crystal; space group; system; theory; remark; result
monoclinic Ti5VC3N3; Pm, #6; O-on-N substitution (next to 5 Ti and 1 V), 1 out of 6; DFT-PBEsol; -; substitution energy -1.89 eV
monoclinic ordered Hf0.5Ti0.5S0.5Se1.5; Pm, #6; two-dimensional structure, 3 layers thick; HSE06+D3(BJ); doubtful: this k-mesh is coarse for a metal; ionization potential 5.85 eV